First-principles data

Compound & System & Theory & Remark & Result \\
\hline
pristine (100) surface of TiN & reaction [C6H5O]* + MoCl5 → Cl* + [C6H5O]MoCl4 at a full inhibitor layer of phenol (bound by phenol → C6H5O* + ½ H2; 5.6 per nm²), less one molecule per cell,, 1.78 nm² surface unit cell, gas-phase pressure of 10 Pa & transition-state theory on optB88-vdW//r2SCAN+rVV10 & not checked against measurements; each molecule is taken to wait as the bound ion; from a constrained structure, not a true saddle; its electronic state is in doubt; the adsorbed precursor is ionized, so this holds only at about one per cell; the top may be a constrained point on the way into the layer; with estimated vibrations & lg(k/s⁻¹) for the reaction starting from the adsorbed state, 400 °C -4.0 \\
θ-TaN(0001), with a full layer of NH in the places of the next N & aniline adsorbed, 0.89 nm² cell, gas at 10 Pa & transition-state theory on optB88-vdW//r2SCAN+rVV10 & not checked against measurements; a structure isn't fully relaxed; its electronic state is in doubt & log10 θ$_{eq}$ of the intact molecule at 250 °C, neglecting reactions -6.7 \\
bare a-HfO$_{2}$ & reaction [C6H5N]H* + Ru(EtCp)2 → [C6H5N]Ru(EtCp)* + EtCpH (Ru(EtCp)2 = bis(ethylcyclopentadienyl)ruthenium) at a full inhibitor layer of aniline (bound by aniline → C6H6N* + H*; 1.7 per nm²), 1.19 nm² surface unit cell, gas-phase pressure of 10 Pa & transition-state theory on ωB97M-V//r2SCAN+rVV10 & not checked against measurements; crowded by its periodic images; one patch of a glass that a learned potential made; with estimated vibrations & log10(net TOF / s⁻¹) at 150 °C, without competing reactions -33.3; log10(net TOF / s⁻¹) at 250 °C, without competing reactions -27.0; log10(net TOF / s⁻¹) at 350 °C, without competing reactions -22.7 \\
clean Ru(0001) & bis(cyclopentadienyl)cobalt adsorbed on a full inhibitor layer of acetylacetone (enol) (bound by Hacac → C5H7O2* + ½ H2; 2.5 per nm²), simulation cell cross-section 1.57 nm² & optB88-vdW//r2SCAN+rVV10 & not checked against measurements & non-dissociative adsorption energy (negative if bound) -1.11 eV \\
clean W(110) & dimethylbis(methylcyclopentadienyl)hafnium adsorbed on a full inhibitor layer of aniline (bound by aniline → C6H6N* + ½ H2; 2.7 per nm²), 1.48 nm² surface unit cell, gas-phase pressure of 10 Pa & transition-state theory on optB88-vdW//r2SCAN+rVV10 & not checked against measurements; with estimated vibrations & log10 θ$_{eq}$ of the intact molecule at 250 °C, neglecting reactions -5.4 \\
La$_{2}$O$_{3}$(0001) (hexagonal, hydroxylated, 10.0 OH/nm²) & reaction O-H* + MoCl5 → O-MoCl4* + HCl at a full inhibitor layer of aniline (bound by aniline + OH* → C6H6N* + H2O; 3.3 per nm²), 1.20 nm² surface unit cell, gas-phase pressure of 10 Pa & transition-state theory on r2SCAN+rVV10 & not checked against measurements; a surface atom is drawn up, over an unknown barrier; from a constrained structure, not a true saddle; other bonds change too; the adsorbed precursor is ionized, so this holds only at about one per cell; the reference layer relaxed to a lower form; the slab has a lower form; the surface has many forms, and lower ones may exist; the true top may be higher; with estimated vibrations & log10(net TOF / s⁻¹) at 250 °C, without competing reactions -3.2; log10(net TOF / s⁻¹) at 400 °C, without competing reactions -2.8; log10(net TOF / s⁻¹) at 550 °C, without competing reactions -2.6 \\
amorphous SiO$_{2}$ with 4.1×10¹⁴ OH/cm² & reaction O-[C3H9Si]* + GaMe3 → O-GaMe2* + [C3H9Si]Me (GaMe3 = trimethylgallium) at a full inhibitor layer of (dimethylamino)trimethylsilane (bound by SiMe3(NMe2) + H* → SiC3H9* + C2H7N; 2.8 per nm²), less one molecule per cell,, 1.45 nm² surface unit cell, gas-phase pressure of 10 Pa & transition-state theory on r2SCAN+rVV10 & not checked against measurements; one patch of a glass that a learned potential made; the slab has a lower form; with estimated vibrations & log10 of the prefactor of the reaction from the adsorbed state in s⁻¹ at 250 °C 13.1; lg(k/s⁻¹) for the reaction starting from the adsorbed state, 250 °C -8.3 \\
amorphous-like RuO$_{2}$ layer on Ru(0001) with 3.8 surface OH per nm² (modelling Ru's native oxide) & reaction O-H* + Mo(NMe2)4 → O-Mo(NMe2)3* + HNMe2 (Mo(NMe2)4 = tetrakis(dimethylamido)molybdenum), simulation cell cross-section 1.57 nm² & rev-vdW-DF2//r2SCAN+rVV10 & not checked against measurements; its electronic state is in doubt; one patch of a glass that a learned potential made & reaction energy from the separated reactants to the adsorbed products -3.57 eV; net reaction energy with reactants and products at infinite separation -3.14 eV; E(separated products) − E(separated reactants), with the surface annealed -3.43 eV; gaseous product desorption energy 0.43 eV \\